A Cl atom (bonded to Si) of intact adsorbed SiCl4 on bare W(110) (coverage 0.88 per nm²) was studied in r2SCAN ΔSCF on r2SCAN+rVV10 geometries (remark: not checked against measurements; at best metastable, as a reacted form is lower), where its Cl 2p3/2 BE shift, initial-state part (adsorbate-free surface WF added, reference: Cl bonded to Si in gas-phase SiCl4) equals 1.28 eV.